Relaxed structures from a DFT study of these cases:
- perovskite BaZrO3 with 4 Sn for Zr in 8 formula units; one quasi-random cell, stress-free
- perovskite BaSnO3; stress-free

They can include metastable forms, forms that only their symmetry keeps from distorting, and reference structures, such as a clean host or a free molecule. Many lattices were held, and may come from another functional. Learned potentials proposed many of the starting structures, and made any amorphous part.

A crystal, started in the perovskite structure (Ba2SnZrO6), relaxed in PBEsol with the lattice free:
{"group": "P2/m", "cell": {"a": 8.298, "b": 8.306, "c": 8.299, "beta": 90.0}, "sites": [["Ba", "4o", 0.2515, 0.2517, 0.7498], ["Ba", "4o", 0.2517, 0.2517, 0.2499], ["O", "2i", 0, 0.2516, 0], ["O", "2j", 0.5, 0.2516, 0], ["O", "2k", 0, 0.2505, 0.5], ["O", "2l", 0.5, 0.2508, 0.5], ["O", "2m", 0.012, 0, 0.75], ["O", "2m", 0.2505, 0, 0.0117], ["O", "2m", 0.2516, 0, 0.4884], ["O", "2m", 0.4887, 0, 0.7489], ["O", "2n", 0.0073, 0.5, 0.2489], ["O", "2n", 0.2508, 0.5, 0.9912], ["O", "2n", 0.2517, 0.5, 0.5073], ["O", "2n", 0.4913, 0.5, 0.25], ["Sn", "1b", 0, 0.5, 0], ["Sn", "1e", 0.5, 0.5, 0], ["Sn", "1g", 0.5, 0, 0.5], ["Sn", "1h", 0.5, 0.5, 0.5], ["Zr", "1a", 0, 0, 0], ["Zr", "1c", 0, 0, 0.5], ["Zr", "1d", 0.5, 0, 0], ["Zr", "1f", 0, 0.5, 0.5]]}

A crystal, started in the perovskite structure (Ba2SnZrO6), relaxed in r2SCAN+rVV10 with the lattice free:
{"group": "P4_2/mmc", "cell": {"a": 8.315, "c": 8.316}, "sites": [["Ba", "8n", 0.2519, 0.2519, 0.25], ["O", "2e", 0, 0, 0.25], ["O", "2f", 0.5, 0.5, 0.25], ["O", "4i", 0, 0.5, 0.2482], ["O", "4j", 0, 0.2506, 0.5], ["O", "4k", 0.2525, 0.5, 0.5], ["O", "4l", 0, 0.2525, 0], ["O", "4m", 0.2509, 0.5, 0], ["Sn", "2b", 0.5, 0.5, 0], ["Sn", "2c", 0, 0.5, 0], ["Zr", "2a", 0, 0, 0], ["Zr", "2d", 0, 0.5, 0.5]]}

A crystal, started in the perovskite structure (Ba2SnZrO6), relaxed in LDA with the lattice free:
{"group": "P2/m", "cell": {"a": 8.228, "b": 8.243, "c": 8.229, "beta": 90.0}, "sites": [["Ba", "4o", 0.2514, 0.2519, 0.7497], ["Ba", "4o", 0.2518, 0.2519, 0.2498], ["O", "2i", 0, 0.2517, 0], ["O", "2j", 0.5, 0.2518, 0], ["O", "2k", 0, 0.2504, 0.5], ["O", "2l", 0.5, 0.2508, 0.5], ["O", "2m", 0.0171, 0, 0.75], ["O", "2m", 0.2505, 0, 0.0167], ["O", "2m", 0.2518, 0, 0.4837], ["O", "2m", 0.4842, 0, 0.7487], ["O", "2n", 0.0091, 0.5, 0.2487], ["O", "2n", 0.2508, 0.5, 0.9892], ["O", "2n", 0.2519, 0.5, 0.509], ["O", "2n", 0.4894, 0.5, 0.25], ["Sn", "1b", 0, 0.5, 0], ["Sn", "1e", 0.5, 0.5, 0], ["Sn", "1g", 0.5, 0, 0.5], ["Sn", "1h", 0.5, 0.5, 0.5], ["Zr", "1a", 0, 0, 0], ["Zr", "1c", 0, 0, 0.5], ["Zr", "1d", 0.5, 0, 0], ["Zr", "1f", 0, 0.5, 0.5]]}
